First-principles data

Crystal; Symmetry; Functional; Calculated minimum vertical gap between the valence and conduction bands [eV]; Calculated fundamental gap including spin–orbit effects [eV]; Theoretical density [g/cm3]; ΔE vs. competing phases [meV/atom]
La₈PdTa₆WO₃₂; P1; r2SCANh; 1.98; 1.96; 7.67; 24